DFT results

tetragonal YRu2Si2 (I4/mmm)
functional: DFT-r2SCAN
E_form: -0.97 eV atom⁻¹

monoclinic Ba2Ir3O8 (C2/m)
functional: r²SCAN+rVV10
remark: the magnetic order is undecided
net magnetic moment μ: 0.08 μB/atom

hexagonal SrCd2 (P6/mmm), (10-12) facet
functional: r²SCAN+rVV10
γ_surf: 0.75 J/m²

rhombohedral ZnTiF6 (R-3), (01-12) facet
functional: DFT-r2SCAN
γ_surf: 0.34 J/m²